Simulation summary

Compound	Space group	System	experimental value	Theory	Remark	Result
splitting of SiH₃OH* into co-products SiH₃* and OH* on the (111) face of molybdenum	-	-	-	harmonic transition-state theory on optB88-vdW//rev-vdW-DF2	the same calculation in rev-vdW-DF2 missed its lab check on barriers; it probably has a faster way to split; only an estimate, as no saddle converged	lg(k_fwd/s⁻¹) at 200 °C 11.9; lg(k_fwd/s⁻¹) at 300 °C 12.2; lg(k_fwd/s⁻¹) at 400 °C 12.3; base-10 logarithm of the per-site reverse rate constant in s⁻¹ at 300 °C and unit coverages 1.9; log10 of the probability of reaction per surface impingement from the gas at 300 °C 0.0
elemental silicon	-	Zn–Zn complex (ZnSi–ZnSi), charge +1, spin 1/2, about C2h symmetry, nucleus: Si with 4 Si at 2.33 to 2.36 Å, 3.81 Å from the atom with the most spin, mean of 4 alike	-	HSE06	probably depends on the cell's size; sensitive to the k-mesh; the isotropic part lacks core polarization	Si-29 contact hyperfine constant 1.25 MHz; anisotropic ²⁹Si hyperfine constant b (A∥ = a + 2b) -1.95 MHz
low-quartz SiO₂ (0001) surface covered with geminal silanols at 9.7 OH groups per nm²	-	etch step (*O)2SiF2 + HCl(g) + H2O(g) → (*O)SiClF2 + *OH + H2O(g) (HCl breaking the Si-O back bond, with H2O as the proton's relay), cell area 1.44 nm²	-	HSE06-D3(BJ)//r2SCAN+rVV10	-	theoretical energy gap Eg of the thin slab with its surface states prior to the reaction 7.41 eV; highest occupied level of the slab relative to the vacuum level before reaction -9.10 eV; E_LUMO − E_vac of the slab before reaction -1.69 eV; theoretical band gap Eg of the thin slab after reaction (surface states included, any gas-phase product removed) 7.43 eV; highest occupied energy level of the slab relative to vacuum after the reaction step and removal of any gaseous product -9.09 eV; lowest unoccupied energy level of the slab relative to vacuum after the reaction step and removal of any gaseous product -1.65 eV
Zn-Si co-doped h-BN-like GaN (25% Zn, 25% Si of cation sites), constrained to be planar	-	zero external stress, random alloy modelled by one Ga₂₄Zn₁₂Si₁₂N₄₈ SQS	-	HSE06 on r2SCAN+rVV10 geometries	not checked against measurements	energy relative to the wurtzite phase 496.0 meV per formula unit
Ti impurity at the Sigma 11 (113) symmetric tilt boundary about [11̄0] in fcc Rh	-	most compressed Rh substitutional site, solute coverage 1/0.84 nm⁻²	-	r²SCAN	this method missed its lab check	impurity segregation energy with respect to the substitutional position in bulk Rh (negative = attractive) 0.02 eV
nucleophilic cleavage of the Si–Si bond by HO₂⁻(aq) (O–O intact) in the silicon model cluster Si(SiH₃)F₂-SiH₃	-	with 3 extra explicit water molecules and 1 M etchant, via an associative route	-	ωB97M-V/SMD//B3LYP-D4	this method missed its lab check	ΔG of the reactant complex vs. separated reactants (25 °C) 14.8 kJ/mol; ΔG(INT) vs. separated reactants (adduct, 25 °C) -50.2 kJ/mol; Gibbs energy of the second transition state relative to the separated reactants (Si-O forms, Si-Si breaks and H transfer, 25 °C) 10.6 kJ/mol; ΔG of the product complex vs. separated reactants (25 °C) -158.2 kJ/mol
amorphous InGaZnO_x (In/Ga/Zn molar ratio 1/1/2)	-	O atom (bonded to 4 Zn at 1.92 to 2.09 Å), melt-quench model no. 2, without defects	-	LAK on r2SCAN geometries	such values missed their lab check; a learned potential made the glass	¹⁷O C_Q 2.24 MHz
adsorbed N(CH₃)₂ on the Co/Si-terminated (100) surface of CoSi	-	supercell area of 1.17 nm²	-	rev-vdW-DF2	not checked against measurements	average formation energy per adsorbate at a coverage of 6.0 nm⁻², relative to gas-phase CH₄, NH₃ and H₂ 1.65 eV
porous carbon-doped oxide (SiCOH) with a methyl-to-silicon ratio of 2:3 (Si₂₇C₁₈O₄₅H₅₄ supercell)	-	reaction Si-O + H2O → Si-OH + H-O of one molecule with one Si-O bond, for one representative 1.62 Å Si–O bond, attacked Si coordinated by 3 O and 1 C, leaving O by 2 Si, Si–O–Si angle 141°	-	r2SCAN on r2SCAN+rVV10 geometries	barely checked against measurements; the glass is a bond-switching model; probably about 0.2 eV too low, to judge by coupled cluster on molecules	TS energy (relative to the isolated molecule and bare glass) 1.49 eV; E_act with respect to the molecule's most favorable state next to the bond 1.75 eV
w-SiC with a 180° domain wall on (314̄0)	-	at -4% biaxial strain transverse to the polar axis, IDB* domain wall, kink-to-kink distance 3½ cells, step carried by the kinks already present	-	HSE06 on r2SCAN+rVV10 geometries	not checked against measurements	DW energy 642.7 mJ/m²; Peierls energy barrier for one-step translation of the whole domain wall 360.8 mJ/m²
β-Si₃N₄ (0001) surface without adsorbates	-	C atom (in C2H6N; bonded to 3 H and N; one of 2 alike) of the adsorbed product of the step SiMe3(NMe2) → SiMe3* + NMe2*, adsorbate coverage of 0.67 per nm²	-	r2SCAN on r2SCAN+rVV10 geometries	the surface is metastable, as it has a lower form; the product may have lower forms	net Bader charge of the carbon atom in the ground state 0.37 e; final-state partial charge on C from Bader analysis, including the charge of the core hole -0.76 e; adsorbate's uptake of Bader electrons in response to core ionisation (overstates the charge transfer) 0.14; highest minus lowest initial-state C 1s core-level shift (CLS) among like atoms 0.22 eV
gas-phase reaction Sb(NEt2)3 → SbH(NEt2)2 + EtN=CHMe	-	-	-	CCSD(T)//PBE0-D3(BJ)	not checked against measurements	molar enthalpy of reaction, Δ_rH_m, at 298 K 89.2 kJ/mol
amorphous HfO₂ with 6.7 OH/nm²	-	reaction O-H* + RuCpEt(CO)2 → O-Ru(C5H5)(CO)2* + C2H6 (RuCpEt(CO)2 = dicarbonyl(cyclopentadienyl)(ethyl)ruthenium), surface cell area 1.19 nm²	-	r2SCAN+rVV10	not checked against measurements; one patch of a glass that a learned potential made	reaction energy from the separated reactants to the adsorbed products -1.09 eV; overall energy change of reaction from isolated reactants to isolated products -0.76 eV; energy of desorption of the volatile product 0.34 eV
an isolated pair of neutral Ca and Mn atoms	-	lowest electronic state found, head-on collision, by centre-of-mass energy	-	scalar-relativistic Hartree-Fock	not checked against measurements	distance of closest approach at 1 eV 2.783 Å; distance of closest approach at 3 eV 2.274 Å; distance of closest approach at 10 eV 1.680 Å; distance of closest approach at 30 eV 1.260 Å; distance of closest approach at 100 eV 0.931 Å; distance of closest approach at 300 eV 0.699 Å
pristine MgO (100) facet	-	surface Mg atom (bonded to 5 O, and to F of the adsorbate; 2.2 Å below the adsorbate-free surface's top heavy atom) beside reacted F2 (split into 2 × F (on Mg)), adsorbate coverage of 0.71 per nm²	-	r2SCAN ΔSCF on r2SCAN+rVV10 geometries	its lab check passed, but had no case like this; other products may be lower	Mg 2p3/2 CLS relative to the substrate component 0.13 eV; Mg 2p3/2 initial-state shift vs. the substrate line 0.04 eV; relaxation contribution to the Mg 2p3/2 chemical shift with respect to the substrate peak 0.09 eV
gas-phase dissociation TaCl3(OtBu)⁺ → TaCl3 + OtBu⁺ (rearranged)	-	-	-	ωB97M-V//ωB97X-D3(BJ)	not checked against measurements; a ground state's spin is unsure; spin-contaminated	ΔE of dissociation at 0 K 4.18 eV
clean Si-Co-Si trilayer-terminated CoSi₂(111)	-	O atom (bonded to H and C; donating an H bond to O) of intact adsorbed hexafluoroacetylacetone (enol), adsorbate coverage of 0.91 per nm²	-	RPBE ΔSCF on r2SCAN+rVV10 geometries	its lab check passed, but had no case like this	binding energy Eb of the oxygen 1s level with respect to the Fermi energy after calibration to one experimental line 532.12 eV
Pca2_1 HfO₂:Y with 6.25% Y on the cation sublattice and 1.56% compensating plus 1.56% uncompensated V_O on the O sublattice	-	no applied stress, random alloy modelled by one Hf₃₀Y₂O₆₂ SQS, single-domain, axis convention: 1 the longest axis, 3 parallel to P on the fluorite-referenced branch	-	r2SCAN+rVV10	not checked against measurements	piezoelectric stress constant e33 -1.42 C/m²; piezoelectric stress constant e31 -1.23 C/m²; piezoelectric stress constant e32 -1.32 C/m²; piezoelectric stress constant e15 -0.16 C/m²; piezoelectric stress constant e24 0.64 C/m²
gas-phase dissociative electron attachment e⁻ + RuCp(allyl) → RuCp + allyl⁻	-	-	-	ωB97M-V//ωB97X-D3(BJ)	not checked against measurements	thermodynamic threshold energy at 0 K 3.30 eV
amorphous In-Ga-Zn oxide (In:Ga:Zn = 1:3:2)	-	O atom (bonded to 2 Ga and 1 Zn at 1.87 to 2.04 Å), defect-free, quenched sample 2	-	HSE06 on r2SCAN geometries	such values missed their lab check; a learned potential made the glass	¹⁷O C_Q 5.61 MHz
ethylenediamine-mediated hydrolysis of the Si–O linkage in the SiO₂ model compound Si(OH)F₂-OSiH₃ under aqueous conditions	-	3 extra explicit H2O, [etchant] = 1 M, associative alternative to the lowest pathway found	-	PBE0-D3(BJ)/SMD//B3LYP-D4	this method missed its lab check	activation free energy at 25 °C (largest rise from the reactants or any earlier minimum) 45.8 kJ/mol
alpha-aluminum(III) oxide	-	interstitial As (Asᵢ), q = +3, defect density 1×10²⁰ cm⁻³, without phonon-carrier scattering	-	PBEsol (partly with r2SCAN force constants) + T-matrix and Boltzmann transport	the same calculation in r2SCAN missed its lab check on dopants that give free carriers; the defect's scattering is probably a little low	lattice thermal conductivity perpendicular to the c axis at 300 K 23.8 W/mK; lattice contribution to the thermal conductivity in the c direction at 300 K 24.3 W/mK
TiSi₂ growth on the Si-terminated (111) surface of C54-phase TiSi₂ by thermal ALD (TiF₄ first, SiH₄ second)	-	doses: 10 Pa for 2 s then 100 Pa for 10 s, with 5 s purges	-	a mean-field microkinetic model on rev-vdW-DF2 (worse than guessing on published processes)	this model missed its lab check; some by-products' volatility is assumed; saturation is unsure, as dense layers rebuild the surface; no growth of TiSi2; that may be false, as this functional puts deposition too far uphill	net Si deposition per ALD cycle at 100 °C 0.00 atoms/nm²; net Ti deposition per ALD cycle at 100 °C 0.00 atoms/nm²; net Si deposition per ALD cycle at 200 °C 0.037 atoms/nm²; net Ti deposition per ALD cycle at 200 °C 0.019 atoms/nm²
the aqueous cleavage of the Si-N bond of SiF3-N(SiH3)2 (a cluster model of silicon nitride) by water	-	3 further explicit waters, in pure water, associative path	-	ωB97M-V/SMD//B3LYP-D4	this method missed its lab check	ΔG of the reactant complex vs. separated reactants (25 °C) 25.2 kJ/mol; Gibbs free energy of the first intermediate (adduct) relative to the separated reactants at 25 °C 5.2 kJ/mol; relative free energy of the second transition structure (H transfer) at 25 °C, with the sum of the isolated reactants set to zero 31.1 kJ/mol; ΔG(IM2) relative to isolated reactants (adduct, T = 25 °C) -0.6 kJ/mol; Gibbs free energy of TS3 (Si-N bond cleavage) relative to the separated reactants at 25 °C 9.9 kJ/mol; ΔG of the product complex vs. separated reactants (25 °C) -22.0 kJ/mol
InGaZnO₄ in a low-density amorphous state at 5.53 g/cm³	-	Zn atom (bonded to 4 O; 3.58 Å from the defect) at an O vacancy holding one H (charge +1; as H on metal; the missing O was bonded to 2 In and 1 Ga; nearest metals Ga at 2.0 Å, In at 2.1 Å, In at 2.7 Å, Ga at 3.0 Å and Zn at 3.3 Å)	-	HSE06 on r2SCAN geometries	such values missed their lab check; a learned potential made the glass	⁶⁷Zn quadrupolar coupling constant C_Q -27.3 MHz
free pair of neutral selenium and xenon atoms	-	energetically most favorable electronic state identified	-	scalar-relativistic r2SCAN	-	energy of the highest occupied orbital at an internuclear distance of 0.7 Å -3.72 eV; energy of the highest occupied orbital at an internuclear distance of 0.8 Å -3.74 eV; energy of the highest occupied orbital at an internuclear distance of 0.9 Å -3.89 eV; energy of the highest occupied orbital at an internuclear distance of 1 Å -4.08 eV; energy of the highest occupied orbital at an internuclear distance of 1.1 Å -4.24 eV; energy of the highest occupied orbital at an internuclear distance of 1.2 Å -4.38 eV
gallium(III) antimonide	-	Sb-site Si (SiSb)	GaSb (F-43m): defect level above the valence band = 0.0094 eV (for Si, acceptor, Sb site)	DD-RSH-CAM + a hydrogenic model with r2SCAN's band mass	an unsure finite-size correction; spin-orbit coupling matters here, and is left out; this method missed its lab check	acceptor level (-1/0) above Ev 0.02 eV; acceptor level (-1/0) below Ec 1.00 eV
the aqueous cleavage of the Si-O bond of Si(OH)2F-OSiH3 (a cluster model of SiO2) by H3PO4 with H3O⁺	-	3 further explicit waters, etchant at 1 mol/L, its parts already together, associative path	-	ωB97M-V/SMD//B3LYP-D4	this method missed its lab check; the change with temperature is unreliable	activation free energy at 80 °C (largest rise from the reactants or any earlier minimum) 77.3 kJ/mol; log10 k (Eyring, per bond, k in s⁻¹, 80 °C, 1 M preassociated etchant) 1.4; activation free energy at 160 °C (largest rise from the reactants or any earlier minimum) 94.9 kJ/mol; log10 k (Eyring, per bond, k in s⁻¹, 160 °C, 1 M preassociated etchant) 1.5
interfacial C in the Cu(111)/Ta-TaN(0001) coincidence interface (Ta-terminated TaN, WC structure type)	-	0.66 nm² of interface per solute atom, surface cell ratio 4:3, relative rotation 30°, residual TaN strain -0.6% / -0.6%	-	PBEsol	the same calculation in r2SCAN missed its lab check; an idealized interface, with no sites tried inside the TaN; the two sides sheared, so it depends on the coverage; the conductor would break within itself first	Rice-Wang ΔW_sep per solute, solute retained on the cleaved Cu surface (< 0 embrittling) 1.67 eV
Ta(HBr)(NH₂)Br₃* → Ta(NH₂)Br₃* + HBr* on the N-terminated ε-TaN(101̄1) surface	-	-	-	harmonic transition-state theory on optB88-vdW//rev-vdW-DF2	the same calculation in rev-vdW-DF2 missed its lab check on barriers; no saddle was found on the path	lg(k_fwd/s⁻¹) at 200 °C 13.0; lg(k_fwd/s⁻¹) at 300 °C 13.1; lg(k_fwd/s⁻¹) at 400 °C 13.1; base-10 logarithm of the per-site reverse rate constant in s⁻¹ at 300 °C and unit coverages 4.6
TaC	Fm-3m	interstitial F, most stable site, F takes a site of C and pushes that atom out, F next to 6 Ta and 4 C, host C displaced off the lattice sites, F taken from HF with release of H2	-	r²SCAN	not checked against measurements	dissolution energy neglecting zero-point vibrations 5.39 eV; dissolution energy including zero-point vibrational energy 5.33 eV
wurtzite Al₀.₆₇Sc₀.₃₃N with 18.8% Zn on the cation sublattice compensated by V_N on 6.25% of N sites	-	stress-free, single Al₂₃Sc₁₆Zn₉N₄₅ special quasirandom structure, collective polarization reversal through the hexagonal-BN-like intermediate	-	r2SCAN+rVV10	not checked against measurements	polarization switching barrier 40.9 meV per formula unit; E_reversed − E_initial (dopants fixed in place) 2.8 meV per formula unit